Formula & Space group & Functional & Result \\
\hline
V3LiOF11 & P2_1 & r²SCAN+U+rVV10 & magnitude of CQ(O) 1.78 MHz; frequency of the uppermost O NQR line 0.504 MHz \\
Ba-Cu compound BaCu & R-3m & r²SCAN+rVV10 & magnitude of CQ(Cu) 28.7 MHz; frequency of the uppermost Cu NQR line 14.3 MHz \\
ammonium trifluoroberyllate & P2_1/c & r²SCAN+rVV10 & magnitude of CQ(Be) 0.434 MHz; frequency of the uppermost Be NQR line 0.234 MHz \\
ZrVO4 (zirconium vanadium oxide) & I4_1md & r²SCAN+U & magnitude of CQ(V) 10.1 MHz; frequency of the uppermost V NQR line 1.97 MHz \\
La-Pd-Ga-Bi compound La2Pd4Ga3Bi & P-4m2 & r2SCAN meta-GGA & magnitude of CQ(Bi) 390 MHz; frequency of the uppermost Bi NQR line 65.0 MHz \\
Cs2NaCaBr5 (cesium sodium calcium bromide) & Cmc2_1 & r²SCAN+rVV10 & magnitude of CQ(Ca) 1.30 MHz; frequency of the uppermost Ca NQR line 0.278 MHz \\
Ru2K4OF10 & I4/mmm & r2SCAN meta-GGA & magnitude of CQ(O) 0.491 MHz; frequency of the uppermost O NQR line 0.147 MHz \\
Ag3ZrBr2Cl6 & C2/m & r²SCAN+rVV10 & magnitude of CQ(Br) 219 MHz; frequency of the uppermost Br NQR line 122 MHz \\
CaScSb (calcium scandium antimonide) & P4/nmm & r²SCAN+rVV10 & magnitude of CQ(Sc) 8.09 MHz; frequency of the uppermost Sc NQR line 1.59 MHz; main component Vzz of the EFG tensor at Sb 4.24 ×10²¹ V/m²; Sb-site field-gradient asymmetry parameter 0.28; magnitude of CQ(Sb) 55.7 MHz; frequency of the uppermost Sb NQR line 16.5 MHz \\
ScZnGaSi (scandium zinc gallium silicide) & Pmmm & r2SCAN meta-GGA & magnitude of CQ(Zn) 7.20 MHz; frequency of the uppermost Zn NQR line 2.07 MHz; main component Vzz of the EFG tensor at Ga 6.21 ×10²¹ V/m²; Ga-site field-gradient asymmetry parameter 0.91; magnitude of CQ(Ga) 25.7 MHz; frequency of the uppermost Ga NQR line 14.5 MHz \\
V-Mo-Cr compound V2Mo3Cr2 & C2/m & r2SCAN meta-GGA & magnitude of CQ(Cr) 5.27 MHz; frequency of the uppermost Cr NQR line 2.79 MHz \\
Sr-Mg-Rh-Zn compound SrMgRhZn & R3m & r2SCAN meta-GGA & magnitude of CQ(Mg) 9.37 MHz; frequency of the uppermost Mg NQR line 2.81 MHz; main component Vzz of the EFG tensor at Rh 2.02 ×10²¹ V/m²; Rh-site field-gradient asymmetry parameter 0.00; main component Vzz of the EFG tensor at Zn 7.02 ×10²¹ V/m²; Zn-site field-gradient asymmetry parameter 0.00 \\
VMnGe (vanadium manganese germanide) & Pnma & r2SCAN meta-GGA & magnitude of CQ(Mn) 15.6 MHz; frequency of the uppermost Mn NQR line 4.58 MHz; main component Vzz of the EFG tensor at Ge 2.30 ×10²¹ V/m²; Ge-site field-gradient asymmetry parameter 0.07; magnitude of CQ(Ge) 10.9 MHz; frequency of the uppermost Ge NQR line 1.81 MHz \\
Ca2Rb2AsP & P4mm & r²SCAN+rVV10 & magnitude of CQ(As) 25.8 MHz; frequency of the uppermost As NQR line 12.9 MHz; main component Vzz of the EFG tensor at P 1.26 ×10²¹ V/m²; P-site field-gradient asymmetry parameter 0.00 \\
BaMnPuSe4 (barium manganese plutonium selenide) & P2_1/m & r²SCAN+rVV10 & magnitude of CQ(Mn) 45.9 MHz; frequency of the uppermost Mn NQR line 13.6 MHz \\
Ru2La3B2N3 & I4/mmm & r2SCAN meta-GGA & magnitude of CQ(B) 1.38 MHz; frequency of the uppermost B NQR line 0.692 MHz \\
Cs2KBiCl6 (cesium potassium bismuth chloride) & P2_1/c & r²SCAN+rVV10 & magnitude of CQ(K) 0.472 MHz; frequency of the uppermost K NQR line 0.246 MHz; main component Vzz of the EFG tensor at Bi -1.18 ×10²¹ V/m²; Bi-site field-gradient asymmetry parameter 0.94; magnitude of CQ(Bi) 12.0 MHz; frequency of the uppermost Bi NQR line 1.86 MHz \\
Hf-Zr-Ir compound Hf2ZrIr3 & Cmmm & r2SCAN meta-GGA & magnitude of CQ(Zr) 16.6 MHz; frequency of the uppermost Zr NQR line 4.78 MHz \\
K4La3ScTe8 & R-3m & r²SCAN+rVV10 & magnitude of CQ(Sc) 0.640 MHz; frequency of the uppermost Sc NQR line 0.137 MHz \\
Na2MoF5 (sodium molybdenum fluoride) & C2/c & r²SCAN+U & magnitude of CQ(Mo) 5.20 MHz; frequency of the uppermost Mo NQR line 1.53 MHz \\
Sc3Hf3TiN8 (scandium hafnium titanium nitride) & R-3m & r2SCAN meta-GGA & magnitude of CQ(Hf) 671 MHz; frequency of the uppermost Hf NQR line 141 MHz; main component Vzz of the EFG tensor at Ti 0.05 ×10²¹ V/m²; Ti-site field-gradient asymmetry parameter 0.00; magnitude of CQ(Ti) 0.273 MHz; frequency of the uppermost Ti NQR line 0.058 MHz \\
La-Ru-Ga compound La3Ru4Ga4 & I-43m & r2SCAN meta-GGA & magnitude of CQ(Ru) 61.4 MHz; frequency of the uppermost Ru NQR line 18.4 MHz; main component Vzz of the EFG tensor at Ga -7.69 ×10²¹ V/m²; Ga-site field-gradient asymmetry parameter 0.00; magnitude of CQ(Ga) 31.8 MHz; frequency of the uppermost Ga NQR line 15.9 MHz \\
TaNb3S6 (tantalum niobium sulfide) & P6_322 & r2SCAN meta-GGA & magnitude of CQ(S) 3.38 MHz; frequency of the uppermost S NQR line 1.69 MHz \\
La-Pt-In compound La2Pt2In & Cmmm & r2SCAN meta-GGA & magnitude of CQ(In) 254 MHz; frequency of the uppermost In NQR line 41.9 MHz \\